| Compound | Space group | System | lab value | Theory | Remark | Result |
|---|---|---|---|---|---|---|
| gas-phase SiCl₄ + CH₃ → SiCl₃ + CH₃Cl abstraction transition state | - | doublet path | - | ωB97X-D3(BJ) | - | magnitude of the imaginary frequency 404 cm-1; total Hirshfeld charge on the first reactant's atoms -0.09 e; net spin population on the first reactant's atoms 0.67 |
| amorphous oxide with a metal composition of In:Ga:Zn = 3:1:2 | - | O atom (bonded to 3 In and 1 Zn; 3.24 Å from the defect) at interstitial H (charge -1; as H on metal; nearest metals In at 1.7 Å, Ga at 1.9 Å, Zn at 2.9 Å, Ga at 3.0 Å and Ga at 3.2 Å) | - | LAK on r2SCAN geometries | such values missed their lab check; a learned potential made the glass; usually not the lowest form at this charge | quadrupole coupling C_Q of ¹⁷O -1.55 MHz |
| amorphous oxide of In and Zn in the atomic ratio 2:1 | - | O atom (bonded to 2 In and 2 Zn; 2.74 Å from the defect) at interstitial H (charge +1; as a hydroxyl; nearest metals Zn at 2.3 Å, In at 2.6 Å, In at 2.6 Å, Zn at 2.6 Å and In at 2.9 Å) | - | HSE06 on r2SCAN geometries | such values missed their lab check; a learned potential made the glass | quadrupole coupling C_Q of ¹⁷O 1.49 MHz |
| Si | #227 | (111) cleavage with H occupying interstitial sites on the fracture plane, 1.95 H per nm² or 1 per 4 primitive cells of the plane, neutral cell, cut between atomic planes 2.36 Å apart | - | r2SCAN meta-GGA | may be of another magnetic state | rigid separation energy (at a rigid opening of 2.2 Å) 2.388 J/m²; rigid separation energy (rigidly separated, far apart) 2.494 J/m² |
| glassy HfOF₂ | - | reaction HfBr3* + F* → Hf vacancy + HfFBr3(g) at a top Hf atom (originally bonded to 6 F), 1.39 nm² cell | - | rev-vdW-DF2//r2SCAN+rVV10 | not checked against measurements; a state may be metastable; one site of one small amorphous model | desorption energy of the etch product 1.95 eV |
| oxidative addition reaction Ru(dmbd)(CO)₂ + NH₃ → RuH(dmbd)(NH₂)(CO)₂ in the gas phase | - | dmbd: 2,3-dimethylbutadiene | - | ωB97X-D3(BJ) | - | Hirshfeld charge on the Ru in the first reactant 0.30 e; N-H distance (reacting bond in the second reactant) 1.01 Å; N-H Mayer bond order (reacting bond in the second reactant) 1.00; Hirshfeld charge on the N in the second reactant -0.33 e |
| CsCl-type MgRh | #221 | (110) top surface, current in that plane and perpendicular to [001], single crystal with fully diffuse surfaces | - | r2SCAN + a Boltzmann size-effect model | not checked against measurements; its bulk resistivity comes from a calculation that missed its lab check | thin-film resistivity at 295 K (5 nm thick) 12.3 μΩ cm; thin-film resistivity at 295 K (10 nm thick) 8.55 μΩ cm; thin-film resistivity at 295 K (20 nm thick) 6.39 μΩ cm |
| gaseous Al(MeCp) | - | - | - | PBE0-D3(BJ) | - | dipole moment 1.36 D; HOMO energy -5.90 eV; computed HOMO-LUMO gap 5.59 eV; zero-point energy 293.2 kJ/mol; standard entropy at 298 K 337 J/(mol K) |
| wurtzite Al₀.₆₇Sc₀.₃₃N with 8.33% La on the cation sublattice | - | (0001) film at -1% biaxial strain, one quasi-random Al28Sc16La4N48 cell | - | GGA-PBEsol | the same calculation in r2SCAN+rVV10 missed its lab check | optical permittivity perpendicular to c 5.98; optical permittivity along c 6.13 |
| MeSH adsorbed on β-Si3N4(0001) with 6.0 NH2 and 6.0 NH per nm² | - | coverage 0.67 per nm², intact | - | r2SCAN+rVV10 | - | deformation energy of the surface 0.01 eV; deformation energy of the adsorbate 0.00 eV; interaction energy of the deformed adsorbate and surface -0.37 eV; nonlocal dispersion term of the adsorption energy -0.18 eV; zero-point energy change on adsorption 0.02 eV; highest harmonic wavenumber of the adsorbate 3154 cm-1 |
| zincblende GaAs | #216 | arsenic interstitial, charge 0, spin 1/2, about Cs symmetry, nucleus: As with 4 Ga at 2.42 to 2.46 Å, 4.03 Å from the atom with the most spin, mean of 2 alike | - | DD-PBE0 on HSE06 geometries | - | quadrupole coupling eQVzz/h of ⁷⁵As -13.3 MHz; net spin on the atom (in its Voronoi cell) 0.011 electrons |
| bare Ir(111) | - | Mo atom (bonded to 2 O and 2 Cl, and to 2 Ir of the surface) of intact adsorbed MoO2Cl2, coverage 0.98 per nm² | - | r2SCAN on r2SCAN+rVV10 geometries | partly dissociated, with a bond stretched by over 18%; at best metastable, as a reacted form is lower | Bader charge of Mo (ground state) 2.10 e; Bader charge of Mo (with the core hole, counting its charge) 1.67 e; adsorbate's gain of Bader electrons with the core hole (which overstates the charge transfer) 1.13 |
| perovskite-type SrTiO₃/BaTiO₃ superlattice with (110) interfaces | - | 3 and 1 cation planes in turn, stress-free, space group Pm, pseudocubic axes a ≤ b | - | r2SCAN+rVV10 | not checked against measurements | lattice constant a 3.928 Å; lattice constant b 3.928 Å; lattice constant c 3.917 Å; volume per formula unit 60.42 Å³; mean bond angle at the anions that join octahedra 175.3 degrees; largest deviation of a cell angle from 90° 0.1 degrees |
| amorphous In-Ga-Zn oxide (In:Ga:Zn = 1:3:2) | - | Zn atom (bonded to 4 O at 1.97 to 2.03 Å), defect-free, quenched sample 7 | - | LAK on r2SCAN geometries | such values missed their lab check; a learned potential made the glass | quadrupole coupling C_Q of ⁶⁷Zn 44.0 MHz |
| low-density a-InGaZnO₄ (ρ = 4.75 g/cm³) | - | 24 Zn atoms, defect-free, quenched sample 1 | - | LAK on r2SCAN geometries | such values missed their lab check; a learned potential made the glass | mean size of the quadrupole coupling C_Q of ⁶⁷Zn (over all) 30.3 MHz; mean size of the quadrupole coupling C_Q of ⁶⁷Zn (over the 4 bonded to 3 O) 56.0 MHz; mean size of the quadrupole coupling C_Q of ⁶⁷Zn (over the 19 bonded to 4 O) 25.5 MHz |
| first reaction intermediate formed when HBr breaks the In-As bond of InCl₂(H₂O)-AsH₂ (a model cluster for InAs) in water | - | 3 further explicit waters, etchant at 1 mol/L, its parts already together, a path on which the metal first binds the new group; at this point: with the bond whole and a new group other than water on the metal | - | B3LYP-D4/C-PCM | - | In-As distance (bond to the leaving group) 2.600 Å; In-Br distance (new bond) 2.601 Å; angle between the new bond and the bond to the leaving group 124 degrees |
| Co(0001) surface with a cyclopentadienyl adlayer | - | 0.85 nm² cell | - | rev-vdW-DF2 | a forced packing, past saturation | work function (4.7 per nm²) 4.15 eV; mean Bader charge per adsorbate (4.7 per nm²) -0.49 e |
| bare wurtzite ZnO(101̄0) surface | - | C atom (in C4H12HfN2; bonded to 3 H and N; C-N 1.46 Å) of the adsorbed product of the step Hf(NMe2)3* → Hf(NMe2)2* + NMe2* (earlier: Hf(NMe2)4 dissociates at its bond to NMe2), coverage 0.75 per nm² | - | HSE06 ΔSCF on r2SCAN+rVV10 geometries | not checked against measurements; the product may have lower forms | core-level C 1s binding-energy shift (relative to C bonded to 3 H and N in gaseous Hf(NMe2)4) 0.22 eV |
| rutile SnO₂ | - | antimony at the tin position | SnO2 (P42/mnm): defect level below the conduction band 0.035 eV (for Sb, donor); SnO2 (rutile, P42/mnm): defect level below the conduction band 0.034 eV (for Sb, donor, donor density 9.2e15 cm-3) | r2SCAN with HSE06 band edges + a hydrogenic model with r2SCAN's band mass | the host's gap may be too narrow; this method missed its lab check | transition level above valence band (+1/0) 2.83 eV; transition level below conduction band (+1/0) 0.02 eV |
| gas-phase reaction SiI3OH → SiI2O + HI | - | - | - | PBE0-D3(BJ) | - | magnitude of the transition state's imaginary frequency 148 cm-1; Si-I distance in the transition state (breaking bond) 3.255 Å; O-H distance in the transition state (breaking bond) 1.752 Å; I-H distance in the transition state (forming bond) 1.671 Å |
| OH-terminated amorphous SiO₂ (4.1 OH nm⁻²) | - | reaction O-H* + Si3H8 → O-SiH2(SiH3)* + SiH4, 1.45 nm² cell | - | optB88-vdW//r2SCAN+rVV10 | r2SCAN+rVV10 missed its lab check on barriers; one patch of a glass that a learned potential made; the slab has a lower form | activation barrier (from the adsorbed state) 1.92 eV; transition-state energy (relative to the separated reactants) 1.02 eV |
| gaseous InHBr | - | name: bromohydridoindium | - | ωB97X-D3(BJ) | - | zero-point energy 0.143 eV |
| gas-phase dissociative ionization e⁻ + Mo(EtCp)(CO) → Mo(EtCp) + CO⁺ + 2 e⁻ | - | - | - | ωB97M-V//ωB97X-D3(BJ) | not checked against measurements | thermochemical threshold energy at 0 K 16.38 eV |
| [SbCl₃(H₂O)] (solvent: water) | - | seesaw, singlet | - | ωB97M-V/SMD//B3LYP-D4 with no outer waters | - | lowest Wiberg bond order from Sb to Cl 0.69; highest Wiberg bond order from Sb to Cl 0.79; Wiberg bond order from Sb to water 0.16 |